Computed values

HISS run on hafnia in Pca21, #29, carbon at the oxygen position, O sublattice position coordinated by 4 Hf atoms, mean separation 2.18 Å, total spin magnetization 0 μB (charge state +2), 1 μB (charge state +1), metastable state of the +2 defect (remark: such barriers missed their lab check, and real ones can be far lower) finished: Marcus barrier for electron capture in charge state +2 = 0.81 eV, classical thermal barrier for hole capture from the 1D configuration-coordinate model, starting charge state +1 = 0.60 eV, non-radiative hole-capture barrier by Marcus theory, starting from charge state +1 = 0.45 eV
transition-state theory on HSE06-D3(BJ)//r²SCAN+rVV10 run on (101) surface of α-cristobalite SiO2 with 4.9 Q³ silanols per nm², reaction O-H* + ScCp3 → O-Sc(C5H5)2* + CpH (first ligand exchange), calculated in a cell of 1.63 square nanometers (remark: r2SCAN+rVV10 missed its lab check on barriers) finished: lg(k/s⁻¹) for passage over the barrier from the adsorbed state at 100 °C = 9.1, lg(k/s⁻¹) for passage over the barrier from the adsorbed state at 200 °C = 9.9, lg(k/s⁻¹) for passage over the barrier from the adsorbed state at 300 °C = 10.4, lg(k/s⁻¹) for passage over the barrier from the adsorbed state at 400 °C = 10.7